With PBEsol, we obtain for VRh4Pt4 (I4/mmm) a lowest optical phonon frequency at Γ (imaginary shown as negative) of 104.7 cm^-1. With PBEsol, we obtain for BaNi2Si (R-3m, no. 166) a lowest optical phonon frequency at Γ (imaginary shown as negative) of 58.16 cm^-1. With PBEsol, we obtain for Hf2MoZn2 (Cmmm, no. 65) a lowest optical phonon frequency at Γ (imaginary shown as negative) of 24.36 cm^-1. Calculations on WIrCo2 (Cmcm) with PBEsol yield a lowest optical phonon frequency at Γ (imaginary shown as negative) of 99.63 cm^-1. With PET-MAD-S 1.6 (machine-learned potential), we obtain for FrZnBi (P-6m2, no. 187) a lowest optical phonon frequency at Γ (imaginary shown as negative) of 27.41 cm^-1. Calculations on Ir2Si (Fm-3m, no. 225) with PET-OMAD-S (machine-learned potential) yield a lowest optical phonon frequency at Γ (imaginary shown as negative) of 150.7 cm^-1. With PBEsol, we obtain for Fe4Pt3Pd2 (C2/m) a lowest optical phonon frequency at Γ (imaginary shown as negative) of 71.28 cm^-1. With SevenNet-0 (machine-learned potential), we obtain for BaCuSn (C2/m, no. 12) (remark: doubtful: it relaxed to a cell whose proportions differ from the given one's by over 8%) a lowest optical phonon frequency at Γ (imaginary shown as negative) of 53.92 cm^-1.